Computed values

Q: What does AM05 give for a (1 0 0)-oriented Mg$_2$CdZn$_2$Te$_5$ surface in I$\bar{4}$m2, no. 119 (slab thickness = 6.7 Å)?
A: The electron affinity is 3.25 eV.

Q: What does WC give for a (0 1 0)-oriented CuAlSeTe surface in Cc, no. 9 (slab thickness = 8.2 Å)?
A: The electron affinity is 3.60 eV.

Q: What does mBEEF give for a (1 0 0)-oriented SrS$_3$ surface in P$\bar{4}$2$_1$m, no. 113 (slab thickness = 6.7 Å)?
A: The electron affinity is 3.87 eV.

Q: What does HSE06+D3(BJ) give for an ultrathin sheet of VSnPtS$_6$ in Cm, no. 8 (1-layer slab) (remark: doubtful)?
A: The electron affinity is 6.06 eV.